HSE06 ΔSCF on r2SCAN+rVV10 geometries gives an F atom (in C5HF6O2; bonded to C; F-C 1.32 Å; one of 2 alike) of reacted hexafluoroacetylacetone (enol) (split into C5HF6O2 (on Hf and O) and H (on O)) on bare (001) surface of monoclinic HfO2 (at a coverage of 0.95/nm²) (remark: its lab check passed, but had no case like this; the surface is metastable, as it has a lower form; other products may be lower) a F 1s BE (vs. E_vac of the adsorbate-free surface, one-point calibration to experiment) of 693.39 eV.